Computed values

crystal  symmetry  case  functional  remark  formation energy per atom relative to the parent bulk crystal at 0 K [eV atom⁻¹]  excess energy normalized by the nominal surface area at 0 K [J/m²]
RuSi  Pm-3m  free-standing 0.82 nm thick (110) film, 4 atomic layers  DFT-r2SCAN  not checked against measurements  0.323  1.72